DFT results

formula, symmetry, system, method, calculated band gap [eV]
AgCdVO4, Pnma, under uniaxial strain of -3.6% in the [001] direction, DFT-PBEsol, 1.67